Calculated properties

conversion of surface-bound Al(CH3)3 and RhF6 into surface-bound Al(CH3)3F and RhF5 on Rh(111)
functional: harmonic transition-state theory on optB88-vdW//rev-vdW-DF2
remark: the same calculation in rev-vdW-DF2 missed its lab check on barriers; a lower minimum lies just before the saddle; only an estimate, as no saddle converged; further bonds break past the saddle
log10 of the forward rate constant in s⁻¹ (200 °C, per site at unit coverages): 13.0
log10 of the forward rate constant in s⁻¹ (300 °C, per site at unit coverages): 13.1
log10 of the forward rate constant in s⁻¹ (400 °C, per site at unit coverages): 13.1

diamond cubic Si (Fd-3m), substitutional zinc impurity (Zn_Si), charge -1, spin 1/2, about Cs symmetry, nucleus: Si with 4 Si at 2.35 to 2.36 Å, 5.98 Å from the atom with the most spin
functional: r2SCAN on HSE06 geometries
net spin on the atom (in its Voronoi cell): 0.023 electrons

HgCs (P-1), r2SCAN-relaxed structure, a < b < c
functional: LAK
mean Fermi velocity: 3.30 ×10⁵ m/s

Ge(110) surface with all other surface sites capped by H, reaction Si3H8(g) → SiH(SiH3)2* + H* (dissociative adsorption) at two bonded surface atoms (bare Ge and bare Ge), 1.36 nm² surface cell
functional: transition-state theory on r2SCAN+rVV10
remark: this method missed its lab check on barriers
log10 of the rate of crossing the barrier in s⁻¹ (from the gas at 1 Torr, per free site, 300 °C): -1.5
log10 of the rate of crossing the barrier in s⁻¹ (from the gas at 1 Torr, per free site, 400 °C): -1.2
log10 of the rate of crossing the barrier in s⁻¹ (from the gas at 1 Torr, per free site, 500 °C): -0.9
log10 of the rate constant of crossing the barrier in s⁻¹ (from the adsorbed state, 300 °C): 6.1
log10 of the rate constant of crossing the barrier in s⁻¹ (from the adsorbed state, 400 °C): 7.0
log10 of the rate constant of crossing the barrier in s⁻¹ (from the adsorbed state, 500 °C): 7.7

amorphous gallium-zinc oxide (5:1 Ga:Zn), O atom (bonded to 3 Ga; 3.92 Å from the defect) at interstitial H (charge -1; as a hydroxyl; nearest metals Ga at 2.6 Å, Zn at 2.7 Å, Ga at 3.1 Å, Ga at 3.2 Å and Ga at 3.3 Å)
functional: HSE06 on r2SCAN geometries
remark: such values missed their lab check; a learned potential made the glass; metals trap two of the electrons, and in HSE06 such forms are almost never as stable as charge +1; includes a lasting rearrangement of the glass
quadrupole coupling C_Q of ¹⁷O: 3.93 MHz

second intermediate in the aqueous oxidation of the Ge-Si bond of GeHF2-SiH3 (a cluster model of SiGe) by HO2⁻, 3 further explicit waters, etchant at 1 mol/L, multistep oxidation; at this point: with the bond broken and nothing in its place
functional: B3LYP-D4/C-PCM
Ge-Si distance (bond to the leaving group): 4.533 Å

amorphous InGaZnO4 (cooled at 3 K/ps), In atom (neighbours O at 2.15, 2.16, 2.19, 2.19, 2.26 and 2.35 Å; nearest metal In at 3.30 Å; 4.85 Å from the defect) at an O vacancy (charge +1; the missing O was bonded to 1 In, 1 Ga and 2 Zn; nearest metals In at 1.7 Å, Ga at 2.0 Å, Zn at 2.3 Å, Zn at 2.6 Å and Ga at 3.5 Å)
functional: LAK on r2SCAN geometries
remark: a learned potential made the glass; this form is never the stable one in HSE06
net s spin on the atom (in its PAW sphere): 0.002 electrons
net p spin on the atom (in its PAW sphere): 0.000 electrons
net d spin on the atom (in its PAW sphere): 0.000 electrons

gas-phase dissociative electron attachment e⁻ + AlMe2(tBu) → AlMe2 + tBu⁻
functional: PBE0-D3(BJ)//ωB97X-D3(BJ)
remark: not checked against measurements
thermochemical threshold energy at 0 K: 2.97 eV